Simulation summary

MgCdSeS in Pmn2_1 was studied in HSE, where its ΔEf equals -1.13 eV atom⁻¹.

In the lab, MnTiO3 (R-3) shows a density of 4.54 g/cm³ (pyrophanite, specific gravity of mineral). Within r²SCAN, MnTiO3-I is found to have a D_calc of 4.66 g/cm^3, a formation energy ΔEcp relative to the most competing phases of -34 meV/atom and an energy of cohesion of 6.11 eV atom⁻¹.

Within r²SCAN, Y2Ag7 in Cmcm is found to have an elastic shear modulus of 28 GPa and a Young's modulus (Y) of 75 GPa.

La31Cr in Pm-3m was studied in r²SCAN, where its elastic shear modulus equals 15 GPa and its Young's modulus (Y) equals 35 GPa.

Within r2SCAN+rVV10, the (010) facet of VAsO4 in Pbcn (remark: a learned potential puts a cut that couldn't be used 0.06 J/m² lower; the crystal distorts in a learned potential) is found to have a depth of the conduction band minimum below the vacuum level in semilocal DFT of 5.77 eV and an IE (semilocal DFT) of 8.60 eV.

Within r2SCAN+rVV10, the (010) surface of Th3RuTe2 in Cmcm is found to have a γ_surf of 0.85 J m⁻².

C3AsN3F8 in C2/c was studied in r2SCAN+rVV10, where its incompressibility equals 13 GPa.

Within HSE, Lu31GaO32(O2)16 in Cm is found to have a bandgap calculated with spin–orbit coupling (SOC) of 5.39 eV.

The (012) facet of Ba2PdGe3 in Fmmm was studied in GGA-PBEsol, where its γ_surf equals 0.68 J m⁻².

Within r2SCAN+U, Mg2CoV2O8 in Cmce is found to have a ΔEf of -2.49 eV atom⁻¹.

cubic HfW2O8 was studied in r²SCAN, where its magnetic moment per atom equals 0.00 μB per atom.

The (0001) facet of As3Se4 in R-3m was studied in r2SCAN+D4, where its γ_surf equals 0.14 J m⁻².

Within r2SCAN+rVV10, ordered Mg0.25Cd0.75Te in Amm2 is found to have a flatness of the minimum-surface-energy crystal shape of 1.

Within r2SCAN+rVV10, the (20-21) facet of SrIn3 in P6_3/mmc is found to have a γ_surf of 0.70 J m⁻².

Within r²SCAN, Ti3W in P4/mmm is found to have an elastic shear modulus of 34 GPa and a Young's modulus (Y) of 94 GPa.

Within r²SCAN, the neutral Co vacancy (V_Co) in Fe2Co3Si in Cmmm (under cobalt-rich conditions) is found to have an E_form of 1.45 eV.